Calculated properties

[r2SCAN-D4/SMD//B3LYP-D4] aqueous Si-O scission with OH⁻ as the etching species (SiF3-OSi(OH)3 cluster for SiO2), associative path, 1 extra explicit water, 1 M etchant (remark: this method missed its lab check; with so few waters the separated reactants lie too high, so the etchant seems too reactive): Gibbs energy ΔG of the post-reactive complex relative to the reactants at infinite separation (25 °C) = -108.8 kJ/mol
[r2SCAN] bixbyite In2O3 (Ia-3, no. 206), Tc substitutional on In, In site with 6 O ligands, mean bond length 2.19 Å, net spin moment 1 μB when the charge is +3 and 2 μB when it is +2 (remark: the host also self-traps holes; such barriers missed their lab check, and real ones can be far lower): Eb,p (classical, CC diagram, q = +2 before capture) = 0.09 eV, non-radiative hole-capture barrier by Marcus theory, starting from charge state +2 = 0.09 eV
[r2SCAN] tetragonal (P42/nmc) HfO2 with La on 12.5% of the cation sites, Si on 6.25% of the cation sites and compensating vacancies on 3.12% of the O sites, stress-free, one quasi-random Hf26La4Si2O62 cell (remark: the same calculation in r2SCAN+rVV10 missed its lab check; the tetragonal cell is distorted, and is tetragonal only on average): direction-averaged clamped-strain static permittivity = 26.6, minimum principal value of the static relative permittivity tensor at fixed strain = 23.9, intermediate principal value of the clamped static dielectric tensor = 27.7, largest principal static dielectric constant at fixed strain = 28.2
[r2SCAN on r2SCAN+rVV10 geometries] a free-standing (0001) film of 7 cation layers cut from wurtzite (P63mc) AlN, 2×2 cell, with 3 × (OH⁻ added on the positive face and H⁺ added on the negative face), doped with 1 Ga for Al per 33 Å² cell, dopants in the outermost cation layer at the polarization's negative face (remark: the same calculation in r2SCAN+rVV10 missed its lab check): segregation energy per Ga atom from the film center, negative if favored = -0.063 eV per Ga
[transition-state theory on HSE06-D3(BJ)//r2SCAN+rVV10] (110) surface of silicon with every outermost atom terminated by a single fluorine atom, etch step F2(g) → F (on the site's own Si and its neighbour Si) + F (on the site's own Si), with the surface's Si-Si parted (the first reaction of F2 near the Si-Si back bond of (*Si)(*SiF)SiF2; once the site has reacted with 1 F2), 1.25 nm² surface cell (remark: r2SCAN+rVV10 missed its lab check on barriers; another bond may react more easily): log10 of the reaction rate per free site in s⁻¹ from the gas phase at 1 Torr and 25 °C = 0.6, log10 of the reaction rate per free site in s⁻¹ from the gas phase at 1 Torr and 250 °C = 1.8, log10 of the reaction rate per free site in s⁻¹ from the gas phase at 1 Torr and 600 °C = 2.7
[HSE06] wurtzite AlN, Sr substitutional on Al, charge +1, spin 1, about Cs symmetry, nucleus: Al with 4 N at 1.87 to 1.90 Å, 4.51 Å from the atom with the most spin, mean of 2 alike (remark: the isotropic part lacks core polarization): smallest-magnitude principal component of A(²⁷Al) = 0.99 MHz, intermediate-magnitude principal component of A(²⁷Al) = 1.10 MHz, largest-magnitude principal component of A(²⁷Al) = 3.45 MHz
[PW6B95-D3(BJ)//ωB97X-D3(BJ) (ωB97X-V for some structures)] gas-phase oxidative addition Ru(cymene) + H2S → RuH(cymene)(SH), cymene: p-cymene (remark: the same calculation in ωB97M-V missed its lab check on activation energies): ΔH‡ (298 K, triplet path, vs. separated reactants) = -85.5 kJ/mol
[r2SCAN] interstitially incorporated Ir in amorphous Ga2O3, total charge 0, sample mean over the set of cells (remark: a learned potential made the glass; charge or spin leaves the guest in some cells): Bader atomic charge of Ir at the migration starting point = 0.55 e, N↑ − N↓ in the initial state of migration = 1 μ_B, nearest-neighbour distance of Ir in the initial state of migration = 1.94 Å, host strain energy at the start of the migration path = 5.30 eV
[ωB97M-V/SMD//B3LYP-D4 with 12 explicit outer waters and a learned potential's vibrations] aqueous conversion of [MoO(NO3)(OH)2(H2O)2] (octahedral, doublet, ligand bound by 1 O) to [MoO(NO3)(OH)2(H2O)] (octahedral, doublet, ligand bound by 2 O), balanced by liquid water; ligand, in any protonation state: nitrate (remark: not checked against measurements; unsure by about 10 kJ/mol): ΔG° at 25 °C = 18.0 kJ/mol
[r2SCAN+rVV10] hydroxylated α-cristobalite SiO2(101) with 4.9 single silanols per nm², reaction O-Fe(acac)2* + H2O → O-Fe(OH)(acac)* + Hacac (co-reactant's ligand exchange; following O-H* + Fe(acac)3 → O-Fe(acac)2* + Hacac; the grafted Fe is bonded to one O of the surface), 1.63 nm² surface cell: difference in zero-point energy between the transition state and the adsorbed state = -0.15 eV, ZPE correction to the transition state energy, referenced to the separated reactants = -0.02 eV, ΔE_ZPE of adsorption, prior to reaction = 0.13 eV, zero-point vibrational contribution to the energy of reaction, from isolated reactants to isolated products = 0.09 eV
[DD-PBE0 on HSE06 geometries] tetragonal SrTiO3, Pt substitutional on Ti, +1 charge state, S = 1/2, symmetry close to C1 (remark: some of the distortion may be the host's own): total spin-up minus spin-down population of the O atoms = 0.58 electrons, total spin-up minus spin-down population of the Pt atoms = 0.43 electrons, total spin-up minus spin-down population of the Sr atoms = 0.01 electrons, total spin-up minus spin-down population of the Ti atoms = -0.01 electrons
[harmonic transition-state theory on r2SCAN+rVV10//rev-vdW-DF2] NiSi(010) surface step SiCl2F2(ad) → SiCl2F(ad) + F(ad) (Ni/Si-terminated, cell edges b < a < c) (remark: the same calculation in rev-vdW-DF2 missed its lab check on barriers; the path may rise further; only an estimate, as no saddle converged): lg(k_fwd/s⁻¹) at 200 °C = 3.6, lg(k_fwd/s⁻¹) at 300 °C = 5.1, lg(k_fwd/s⁻¹) at 400 °C = 6.2, log₁₀(k_−1/s⁻¹), reverse step, per site with θ = 1 for each reacting adsorbate, T = 300 °C = -4.4, log10 of the fraction of gas-phase collisions with the surface that lead to reaction at 300 °C = -7.9